DFT results

Crystal  Symmetry  Case  Functional  Remark  Result
beta′-Mg9Si5  -  Au_Mg center (4-fold site), 1 in 18  hybrid DFT (HSE06)  -  density of states within about 0.4 eV of the Fermi level 0.189 states/eV per atom
tetragonal V7WMo4Pd4  I4mm, #107  -  hybrid DFT (HSE06)  doubtful: the average over energy may be far from the value at the Fermi level itself, and can even change the other way  density of states within about 0.4 eV of the Fermi level 0.456 states/eV per atom
CuO  P42/mmc  -  BEEF-vdW  -  density of states within about 0.4 eV of the Fermi level 0.578 states/eV per atom
La5Pd2Ga  Fmmm  neutral La vacancy (14-fold site), 32-atom cell  DFT (PBEsol)  -  density of states within about 0.4 eV of the Fermi level 1.107 states/eV per atom
TiNbN2  P2/m  -  DFT (PBEsol)  -  density of states within about 0.4 eV of the Fermi level 0.430 states/eV per atom
ScTiMn4  F-43m  neutral Ti-on-Sc antisite, 24-atom cell  r2SCAN+rVV10  doubtful  density of states within about 0.4 eV of the Fermi level 0.743 states/eV per atom; spin polarisation near the Fermi level 40.90 %; net spin moment of the cell 14.65 μB; largest spin moment on one atom 1.519 μB
rhombohedral Mg2PtGaO6  R3, #146  -  OFR2  -  density of states within about 0.4 eV of the Fermi level 0.442 states/eV per atom
triclinic Ti3Au3Zn3AlGa2  P-1, #2  -  DFT (LDA)  -  density of states within about 0.4 eV of the Fermi level 0.568 states/eV per atom
triclinic Y2Cu2P3  P-1, #2  -  AM05  -  density of states within about 0.4 eV of the Fermi level 0.160 states/eV per atom
orthorhombic Mg2Ir3Zn3  Amm2, #38  Ag_Ir center (site 2 of 2), 1 in 9  DFT (PBEsol)  -  density of states within about 0.4 eV of the Fermi level 0.392 states/eV per atom
hexagonal LaCo3Ga2  P6/mmm, #191  In_Ga center, 1 in 12  DFT (PBEsol)  -  density of states within about 0.4 eV of the Fermi level 1.073 states/eV per atom; spin polarisation near the Fermi level -18.63 %; largest spin moment on one atom 0.446 μB
orthorhombic Ti3Ir2CuGaAl2  Amm2, #38  neutral Ti_Ir center, 27-atom cell  DFT (r2SCAN)  -  density of states within about 0.4 eV of the Fermi level 0.533 states/eV per atom
orthorhombic Zr4Zn2ON  Amm2, #38  -  DFT (PBEsol)  -  density of states within about 0.4 eV of the Fermi level 0.495 states/eV per atom; shear modulus (Hill average) 83.57 GPa; Young's modulus (Hill average) 212.2 GPa; highest zone-centre vibration of the computed cell 557.8 cm⁻¹; energy of mixing from Zr2ZnO and Zr2ZnN in the Cmcm structure -1.603 meV/atom; Poisson's ratio (Hill average) 0.269
Ca2RhZn3  R-3m  neutral Zn vacancy, 24-atom cell  DFT (LDA)  -  density of states within about 0.4 eV of the Fermi level 0.581 states/eV per atom
orthorhombic Au4InSn2  Pbam, #55  Hg_In center, 1 in 4  hybrid DFT (HSE06)  doubtful  density of states within about 0.4 eV of the Fermi level 0.258 states/eV per atom
NiGaSn  F-43m  neutral Sn interstitial, 24-atom cell  DFT (PBEsol)  -  density of states within about 0.4 eV of the Fermi level 0.356 states/eV per atom
hexagonal TaNb2AlB8  P6/mmm, #191  Ti_Ta center, 1 in 4  DFT (r2SCAN)  -  density of states within about 0.4 eV of the Fermi level 0.239 states/eV per atom
tetragonal LaIr2Zn2B  P4/mmm, #123  Ba_La center, 1 in 4  DFT (LDA)  -  density of states within about 0.4 eV of the Fermi level 0.304 states/eV per atom
4H(b)-tantalum(IV) selenide  -  Br_Se center (site 2 of 2), 1 in 32  BEEF-vdW  doubtful: the cells may differ in a second way, such as a distortion that only some of them made, so their differences needn't come from the stated change  density of states within about 0.4 eV of the Fermi level 0.500 states/eV per atom
trigonal Zr3SSe4Te  P3m1, #156  P_S center, 1 in 4  rVV10  doubtful: the average over energy may be far from the value at the Fermi level itself, and can even change the other way  density of states within about 0.4 eV of the Fermi level 0.175 states/eV per atom
monoclinic TaW3S2Se6  Pm, #6  -  rev-vdW-DF2  -  density of states within about 0.4 eV of the Fermi level 0.284 states/eV per atom
rhombohedral ordered Sn0.25Ge0.75  R-3m, #166  -  SCAN+rVV10  -  density of states within about 0.4 eV of the Fermi level 0.067 states/eV per atom
orthorhombic Co2HfCSi  Cmcm, #63  neutral Hf_Co center, 30-atom cell  DFT (r2SCAN)  -  density of states within about 0.4 eV of the Fermi level 0.595 states/eV per atom
rhombohedral Nb4W2RuCu  R-3m, #166  Ta_W center, 1 in 8  optB88-vdW  -  density of states within about 0.4 eV of the Fermi level 0.621 states/eV per atom
monoclinic MgSc3Ni8  Cm, #8  Co_Ni center (site 1 of 4), 1 in 24  DFT (PBEsol)  -  density of states within about 0.4 eV of the Fermi level 0.871 states/eV per atom; spin polarisation near the Fermi level -1.79 %; largest spin moment on one atom 0.323 μB
A15 Ti3Ir  Pm-3n  -  TPSS  -  density of states within about 0.4 eV of the Fermi level 1.312 states/eV per atom
TiW2NbSe8  P-6m2  In substituting for W, 12.5% In  DFT (LDA)  -  density of states within about 0.4 eV of the Fermi level 0.508 states/eV per atom
tetragonal indium monobismuthide  P4/nmm, #129  Re_In center, 1 in 16  vdW-DF3-opt2  -  density of states within about 0.4 eV of the Fermi level 0.437 states/eV per atom
anticotunnite dimagnesium silicide  -  Cu_Mg center (12-fold site), 1 in 16  rev-vdW-DF2  -  density of states within about 0.4 eV of the Fermi level 0.235 states/eV per atom
trigonal Ti3Re8Al  P3m1, #156  -  LAK  -  density of states within about 0.4 eV of the Fermi level 0.711 states/eV per atom
SrCu2Si2  I4/mmm  Li substituting for Cu, 1 in 10  hybrid DFT (HSE06)  -  density of states within about 0.4 eV of the Fermi level 0.278 states/eV per atom
monoclinic La2Te5  P2_1/m, #11  -  r2SCAN+D3(BJ)  -  density of states within about 0.4 eV of the Fermi level 0.214 states/eV per atom